monoclinic HfO₂, point defect In_{Hf}, net spin 1 μB at charge 0 and 0 μB at charge -1 | DD-r2SCAN (remark: the same atoms are lower as another defect; such barriers missed their lab check, and real ones can be far lower) | classical thermal barrier for electron capture from the 1D configuration-coordinate model, starting charge state 0: 2.30 eV